r²SCAN+rVV10 gives cubic K2SiF6 (space group Fm-3m) a D$_{calc}$ of 2.93 g cm⁻³, a formation energy with respect to competing phases of 5 meV atom⁻¹ and a cohesive energy (E$_{coh}$) of 4.79 eV atom⁻¹. In experiments on it, the density is 2.67 g/cm³ (hieratite).